First-principles data

DFT-PBEsol gives KHf3N4 (R-3m) a phonon-limited resistivity at 300 K along the best direction of 85.67 μΩ cm, a ratio of the highest to the lowest resistivity by direction of 30.97, a phonon-limited resistivity at 77 K by Ziman's formula of 20.09 μΩ cm, a rise of the phonon-limited resistivity with temperature at 300 K of 0.39 % per K, a Drude lifetime of the electrons at 300 K of 3.8 fs and a plasma energy in PBEsol of 3.19 eV.
DFT-PBEsol predicts that IrCuBe2 (P4/mmm, no. 123) has a phonon-limited resistivity at 300 K along the best direction of 6.35 μΩ cm, a ratio of the highest to the lowest resistivity by direction of 1.29, a phonon-limited resistivity at 77 K by Ziman's formula of 0.85 μΩ cm, a rise of the phonon-limited resistivity with temperature at 300 K of 0.419 % per K, a Drude lifetime of the electrons at 300 K of 17.9 fs and a plasma energy in PBEsol of 6.31 eV.
DFT (r2SCAN) gives Ca2Ni2GaC (Immm, no. 71) a phonon-limited resistivity at 300 K along the best direction of 7.41 μΩ cm.
DFT-PBEsol predicts that RbCu4PoS2 (P4/mmm) has a phonon-limited resistivity at 300 K along the best direction of 29.98 μΩ cm, a ratio of the highest to the lowest resistivity by direction of 14.14, a phonon-limited resistivity at 77 K by Ziman's formula of 9.44 μΩ cm, a rise of the phonon-limited resistivity with temperature at 300 K of 0.34 % per K, a Drude lifetime of the electrons at 300 K of 12.7 fs and a plasma energy in PBEsol of 2.98 eV.
DFT-PBEsol predicts that inverse perovskite Ca3TlN has a phonon-limited resistivity at 300 K along the best direction of 37.86 μΩ cm and a ratio of the highest to the lowest resistivity by direction of 1.00.
DFT (r2SCAN) gives Pt5CdP (P4/mmm, no. 123) a phonon-limited resistivity at 300 K along the best direction of 14.58 μΩ cm.
DFT-PBEsol gives CaScNb2N4 (P-3m1, no. 164) a phonon-limited resistivity at 300 K along the best direction of 41.92 μΩ cm, a ratio of the highest to the lowest resistivity by direction of 2.17, a phonon-limited resistivity at 77 K by Ziman's formula of 2.75 μΩ cm, a rise of the phonon-limited resistivity with temperature at 300 K of 0.47 % per K, a Drude lifetime of the electrons at 300 K of 9.0 fs and a plasma energy in PBEsol of 3.26 eV.
DFT (r2SCAN) predicts that Li2PdH2 (I4/mmm, no. 139) has a phonon-limited resistivity at 300 K along the best direction of 7.41 μΩ cm, a ratio of the highest to the lowest resistivity by direction of 18.29, a phonon-limited resistivity at 77 K by Ziman's formula in r2SCAN of 0.79 μΩ cm, a rise of the phonon-limited resistivity with temperature at 300 K in r2SCAN of 0.56 % per K, a Drude lifetime of the electrons at 300 K in r2SCAN of 42.8 fs and a plasma energy in r2SCAN of 3.25 eV.
DFT-PBEsol gives Ca2MgPd3 (R-3m, no. 166) a phonon-limited resistivity at 300 K along the best direction of 5.67 μΩ cm, a ratio of the highest to the lowest resistivity by direction of 1.81, a phonon-limited resistivity at 77 K by Ziman's formula of 1.49 μΩ cm, a rise of the phonon-limited resistivity with temperature at 300 K of 0.35 % per K, a Drude lifetime of the electrons at 300 K of 29.5 fs and a plasma energy in PBEsol of 4.53 eV.
DFT-PBEsol gives MoGeSi (P4/nmm, no. 129) a phonon-limited resistivity at 300 K along the best direction of 15.06 μΩ cm, a ratio of the highest to the lowest resistivity by direction of 1.38, a phonon-limited resistivity at 77 K by Ziman's formula of 1.67 μΩ cm, a rise of the phonon-limited resistivity with temperature at 300 K of 0.41 % per K, a Drude lifetime of the electrons at 300 K of 48.9 fs and a plasma energy in PBEsol of 2.33 eV.
DFT (r2SCAN) predicts that LiPd4H4 (I4/m, no. 87) has a phonon-limited resistivity at 300 K along the best direction of 18.95 μΩ cm.
DFT-PBEsol gives LuScRuPt (F-43m) a phonon-limited resistivity at 300 K along the best direction of 3.98 μΩ cm, a ratio of the highest to the lowest resistivity by direction of 1.00, a phonon-limited resistivity at 77 K by Ziman's formula of 0.68 μΩ cm, a rise of the phonon-limited resistivity with temperature at 300 K of 0.359 % per K, a Drude lifetime of the electrons at 300 K of 60.8 fs and a plasma energy in PBEsol of 4.50 eV.
DFT-PBEsol gives ZrNi2Si2 (I4/mmm) a phonon-limited resistivity at 300 K along the best direction of 8.51 μΩ cm, a ratio of the highest to the lowest resistivity by direction of 1.79 and a resistivity at 300 K of a square wire 8 nm wide of 16.6 μΩ cm.
DFT-PBEsol gives NiCuZn (P4mm, no. 99) a phonon-limited resistivity at 300 K along the best direction of 3.08 μΩ cm, a ratio of the highest to the lowest resistivity by direction of 1.57, a phonon-limited resistivity at 77 K by Ziman's formula of 0.60 μΩ cm, a rise of the phonon-limited resistivity with temperature at 300 K of 0.36 % per K, a Drude lifetime of the electrons at 300 K of 31.2 fs and a plasma energy in PBEsol of 6.22 eV.
DFT-PBEsol predicts that SrCu2GeAs (I4mm, no. 107) has a phonon-limited resistivity at 300 K along the best direction of 16.39 μΩ cm, a ratio of the highest to the lowest resistivity by direction of 1.17, a phonon-limited resistivity at 77 K by Ziman's formula of 3.25 μΩ cm, a rise of the phonon-limited resistivity with temperature at 300 K of 0.35 % per K, a Drude lifetime of the electrons at 300 K of 13.9 fs and a plasma energy in PBEsol of 4.51 eV.
DFT-PBEsol gives Rh2FeAl (Fm-3m, no. 225) a phonon-limited resistivity at 300 K along the best direction of 6.46 μΩ cm, a mean spin polarisation of a current that phonons alone scatter of 96 %, a size of the mean spin polarisation of a current that phonons alone scatter of 96 % and a largest spin polarisation along any direction of a current that phonons alone scatter of 96 %.